{"formula": "amorphous InGaZnO4 of low density (5.24 g/cm³)", "case": "In atom (with a share of the trapped electrons; neighbours O at 2.15, 2.23 and 2.40 Å; nearest metal Zn at 2.63 Å; 3.1 Å from the defect) at interstitial H (charge -1; as a hydroxyl; nearest metals Zn at 2.4 Å, Zn at 2.5 Å, Zn at 2.6 Å, In at 3.1 Å and Ga at 3.3 Å)", "xc": "LAK on r2SCAN geometries", "remark": "such values missed their lab check, which had only other elements; a learned potential made the glass; metals trap two of the electrons, and in HSE06 such forms are almost never as stable as charge +1; includes a lasting rearrangement of the glass; the sign means little, as η is near 1", "nuclear quadrupole interaction constant C_Q(¹¹⁵In) [MHz]": -348, "asymmetry parameter η of the electric field gradient tensor": 0.93}